Simulation summary

We ran DFT-r2SCAN on one impact of a neutral 25 eV Ar atom on Mo(110), with half a layer of O in threefold hollows (2×1) (incident along the normal, on a line that passes 0.97 Å from Mo 0.1 Å below the top and 1.70 Å from Mo at the top, slab at 0 K, at the moment of the greatest force on the projectile) (remark: not checked against measurements; one trajectory, not a mean) and found that its E_pot relative to the resting slab plus the isolated projectile is 15.11 eV.

We ran ωB97M-V/SMD//B3LYP-D4 on the third intermediate in the aqueous cleavage of the Si-O bond of SiF-O at a corner of the cube Si8O12, whose other corners bear H (a cluster model of SiO2) by HF2⁻ (3 further explicit waters, etchant at 1 mol/L, associative path; at this point: adduct) and found that its Wiberg bond index of the Si–O bond to the leaving group is 0.33, its IAO charge on the central Si atom is 1.94 e and its IAO charge q(O) of the leaving atom is -0.84 e.